DFT results

Q: What does PBEsol give for Au3Ag3Al2 (space group P-62m)?
A: The bulk modulus B is 134 GPa.

Q: What does N12 give for SnGeSe4 (space group C2/c) (remark: doubtful: it includes the strain energy of another functional's geometry)?
A: The ΔHf is -0.23 eV atom⁻¹.

Task: estimate the PBEsol result for the neutral point defect V_W (site 1 of 3) in Nb3W3Mo (space group Cm) (28-atom supercell, referenced to the pure elements).
Answer: E_form 3.92 eV

Q: What does r²SCAN-L give for the neutral point defect V_Pd (site 1 of 2) in Nb12Pd3In (space group Pmmm) (32-atom supercell, referenced to the pure elements) (remark: doubtful: it includes the strain energy of another functional's geometry)?
A: The E_form is 3.49 eV.

Q: What does PBEsol+SOC give for the point defect Nb_V in CaV2O5 (space group Pmmn) (25% Nb-doped) (remark: not the ground state; doubtful: the moment doesn't fit the electron count, so bands are partly filled on this k-mesh)?
A: The net spin magnetization integrated over the cell is 3.25 μ_B, the highest spin moment of any atom is 1.149 μ_B and the highest atom-resolved orbital moment mL in absolute value is 0.021 μ_B.

Q: What does PET-OMat-S (machine-learned potential) give for a MgCuAs(10-10) slab (space group P63mc) (14.2 Å thick film)?
A: The surface energy per unit area is 0.97 J m-2.

Q: What does r2SCAN give for Ba2Au (space group Fd-3m)?
A: The ΔHf is -0.56 eV atom⁻¹.

Task: estimate the HSE06 result for a (110)-oriented slab of La8PtAu2 (slab thickness of about 10 Å, indexed in the ordered cell, La atoms nearest the surface replaced with Y).
Answer: work function Φ 2.93 eV

Q: What does mBEEF give for a Pt6Pd5Ga(001) slab (space group Immm) (17.5 Å thick film) (remark: doubtful: it includes the strain energy of another functional's geometry)?
A: The surface energy per unit area is 1.73 J m-2.

Task: estimate the r2SCAN result for HfZrO (space group P3m1).
Answer: density of states N(E) averaged over approximately EF ± 0.4 eV 0.260 states/eV per atom, shear modulus (VRH average) 107.7 GPa, aggregate Young's modulus Y (VRH) 269.3 GPa, C11 328.1 GPa, C12 98.27 GPa and C13 115.3 GPa

Q: What does HSE06 give for RuRhCr2P4 (space group Pm) (remark: not the ground state; doubtful: the cell isn't fully relaxed)?
A: The density of states N(E) averaged over approximately EF ± 0.4 eV is 0.246 states/eV per atom, the spin polarization near the Fermi level is -20.30 % and the highest spin moment of any atom is 2.695 μ_B.

Task: estimate the HSEsol result for a Cs2MoOF5(100) slab (space group I4mm) (6.4 Å thick film).
Answer: calculated bandgap 3.29 eV

Q: What does optB86b-vdW give for a neutral Ta vacancy in K3ZrTa2O9 (space group P-3m1) (30-atom cell, from the pure elements) (remark: doubtful: it includes the strain energy of another functional's geometry)?
A: The E_form is 19.14 eV.

Q: What does HSE06 give for the (11-20) surface of La2ZnCrO6 (space group R-3) (5.5 Å film) (remark: doubtful: it includes the strain energy of another functional's geometry)?
A: The surface energy per unit area is 0.75 J m-2.

Task: estimate the HSE06 result for Ge11C (space group C2).
Answer: calculated smallest direct gap 0.701 eV

Task: estimate the HSE06 result for Li substituting for Cu (site 3 of 3) in Sr2LaCu9 (space group C2/m) (1 in 27) (remark: doubtful: it includes the strain energy of another functional's geometry).
Answer: substitutional energy 0.11 eV

Q: What does r2SCAN give for the point defect Mn_Nb in D022 NbAl3 (space group I4/mmm) (1 of 9 replaced)?
A: The substitutional energy is 1.42 eV.

Task: estimate the N12 result for a CuAu5Sn4(110) slab (space group I4) (5.9 Å thick film) (remark: doubtful).
Answer: density of states N(E) averaged over approximately EF ± 0.2 eV 0.387 states/eV per atom

Q: What does optB86b-vdW give for Sb substituting for Mn in MnCo2Ge (space group Fm-3m) (1 in 8) (remark: doubtful: the smearing may have much effect on the result)?
A: The net spin magnetization integrated over the cell is 38.12 μ_B.

Task: estimate the r²SCAN+D3(BJ)-ATM result for the (10-11) surface of Hf2CN4 (space group P-3m1) (11.3 Å film).
Answer: ionisation energy 5.73 eV

Task: estimate the PBEsol result for the neutral point defect V_Ge in SrRuGe3 (space group P63/mmc) (30-atom supercell) (remark: doubtful: the average over energy may be far from the value at the Fermi level itself, and can even change the other way).
Answer: density of states N(E) averaged over approximately EF ± 0.4 eV 0.401 states/eV per atom

Q: What does PBEsol+DMFT give for CaNiSb2 (space group P4/nmm)?
A: The max. long-lived d moment (PM state) is 0.074 μ_B, the max. d-shell μ_inst is 0.951 μ_B and the quasiparticle mass renormalisation is 1.199.

Task: estimate the HSE06 result for Ti4SnN2O (space group Amm2).
Answer: calculated bandgap 0.00 eV

Q: What does SevenNet-0 (machine-learned potential) give for Co5Al (space group P-62m)?
A: The shear modulus (VRH average) is 66.58 GPa, the aggregate Young's modulus Y (VRH) is 178.7 GPa, the C11 is 273.8 GPa, the C12 is 165.3 GPa, the C13 is 121.4 GPa and the C33 is 333.0 GPa.

Q: What does r2SCAN give for a FeAuZn(110) slab (space group P4/nmm) (8.3 Å thick film)?
A: The average nearest-neighbor distance is 2.528 angstrom, the film thickness t from the outermost nuclear positions is 6.755 angstrom and the separation of the closest pair of atoms is 2.379 angstrom.

Q: What does evGW0@r²SCAN give for CsKTe (space group P4/nmm)?
A: The calculated bandgap is 3.30 eV.

Q: What does r2SCAN give for the neutral point defect V_Cu in SrPd3CuB (space group P6/mmm) (36-atom supercell, referenced to the pure elements)?
A: The E_form is 0.84 eV.

Q: What does HSE06 give for In3Ga5Sb8 (space group P3m1)?
A: The calculated largest gap near EF is 0.248 eV and the calculated electronic gap between occupied and empty levels is 0.248 eV.

Task: estimate the PBEsol result for Lu3ScNi2Ga2 (space group I4mm).
Answer: ΔHf -0.53 eV atom⁻¹

Task: estimate the r²SCAN+rVV10 result for Y2IrNiB2N2 (space group P-4m2).
Answer: density of states N(E) averaged over approximately EF ± 0.4 eV 0.280 states/eV per atom

Q: What does r2SCAN give for a HfNbNiSi2(010) slab (space group C2/m) (5.7 Å thick film)?
A: The average nearest-neighbor distance is 2.419 angstrom, the film thickness t from the outermost nuclear positions is 4.276 angstrom and the separation of the closest pair of atoms is 2.160 angstrom.

Task: estimate the r2SCAN result for an AgCuAl4(11-20) slab (space group P3m1) (4.2 Å thick film).
Answer: calculated bandgap 0.00 eV